Computed values

* Y2AlSi2 (yttrium aluminum silicide) (Immm), (001) plane strained biaxially by +1%, remaining dimensions unchanged: DFT (PBEsol) (remark: without LO-TO splitting) highest zone-center phonon frequency 360 cm-1
* Zn-Al compound Zn3Al (R-3m): HSE12s calculated band gap 0.00 eV
* Hf-Ag-Ni-Al compound HfAgNiAl (P63mc): DFT (r2SCAN) calculated band gap 0.00 eV
* Hf-Co compound HfCo3 (Pm-3m): hybrid DFT (HSE06) calculated band gap 0.00 eV
* Ti3W3Ge2Si (P-62m): DFT (PBEsol) (remark: without LO-TO splitting) highest zone-center phonon frequency 479 cm-1
* AgInAl3 (I4mm): DFT (r2SCAN) highest zone-centre vibration of the computed cell 366.1 cm⁻¹
* Tl2PBi (I-42d): r2SCAN+D3(BJ) density of states within about 0.4 eV of the Fermi level 0.141 states/eV per atom
* Co-Mn-Ni compound CoMn3Ni4 (P4/mmm), +2.4% axial strain in the [110] direction: DFT (PBEsol) (remark: not the ground state) lattice constant a 2.441 Å, lattice constant c 14.21 Å, density 9.002 g/cm³, mean distance to the nearest neighbour 2.441 Å, shortest distance from Mn to its first shell of neighbours 2.441 Å, longest distance from Mn to its first shell of neighbours 2.502 Å
* Ga2Al4N3P3 (Cm): hybrid DFT (HSE06) lattice constant a 18.14 Å, lattice constant b 3.489 Å, lattice constant c 5.698 Å, density 3.522 g/cm³, mean distance to the nearest neighbour 2.024 Å, β of the conventional cell 90.22 °
* calcium fluoride (P42/mnm): B3PW91 (remark: doubtful: it includes the strain energy of another functional's geometry) energy relative to the fluorite structure 41.34 meV/atom
* BeZnS2 (beryllium zinc sulfide) (Pmn21): PET-MAD-S 1.6 (machine-learned potential) bulk modulus 82 GPa
* Hf-Rh-Cu compound Hf2RhCu3 (P4mm): DFT (PBEsol) lowest optical phonon at the zone centre (negative if imaginary) 76.90 cm⁻¹
* diphosphorus trisulfide (Pmn21): PET-MAD-S 1.6+D3(BJ) (machine-learned potential) (remark: without LO-TO splitting) highest zone-center phonon frequency 492 cm-1
* Ca4Au4As3P (Fmm2): DFT (r2SCAN) formation energy -0.96 eV/atom
* Mo-Rh-Ag compound Mo2RhAg (Pmmm): DFT (r2SCAN) density of states within about 0.2 eV of the Fermi level 0.766 states/eV per atom, mean Fermi velocity 4.045 10⁵ m/s
* In4AsBi3 (R3m): SevenNet-l3i5 (machine-learned potential) (remark: without LO-TO splitting) highest zone-center phonon frequency 194 cm-1